| Compound | Space group | System | Theory | p-orbital spin population in the atom's PAW sphere [electrons] |
|---|---|---|---|---|
| α-quartz SiO2 | P3221 | F on O's site next to a vacancy of O, charge 0, spin 1/2, about C1 symmetry, nucleus: O with 2 Si at 1.61 to 1.62 Å, 3.19 Å from the atom with the most spin | DFT-HSE06 | 0.009 |